DD-PBE0 on HSE06 geometries run on GaN, H at an interstitial site paired with a P atom occupying a N lattice site, charge 0, spin 1/2, about Cs symmetry, nucleus: Ga with 3 N at 1.93 to 1.94 Å and 1 P at 2.27 Å, 3.95 Å from the atom with the most spin (remark: this charge is never the stable one) finished: ⁶⁹Ga nuclear quadrupole coupling eQV_zz/h = 12.5 MHz, spin density integrated over the atom's Voronoi cell = 0.129 electrons
HSE06 run on monoclinic Ga2O3, Cr atom occupying a Ga lattice site, charge 0, spin 3/2, on the Ga site with 6 O at a mean 2.00 Å, about Cs symmetry, nucleus: Ga with 4 O at 1.83 to 1.86 Å, 3.3 Å from the atom with the most spin finished: ⁶⁹Ga nuclear quadrupole coupling eQV_zz/h = 15.3 MHz, EFG asymmetry (Vxx − Vyy)/Vzz = 0.76, spin density integrated over the atom's Voronoi cell = 0.003 electrons, local s-channel spin population (PAW-sphere projection) = 0.001 electrons, l = 1 component of the spin population in the atom's PAW sphere = 0.002 electrons
DD-PBE0 on HSE06 geometries run on InGaZnO4 (P2/m, no. 10), Zn-on-Ga antisite, Ga and Zn ordered in rows, charge 0, spin 1/2, about Cs symmetry, nucleus: Ga with 5 O at 1.88 to 2.00 Å, 1.94 Å from the atom with the most spin finished: ⁶⁹Ga nuclear quadrupole coupling eQV_zz/h = 23.4 MHz, spin density integrated over the atom's Voronoi cell = -0.011 electrons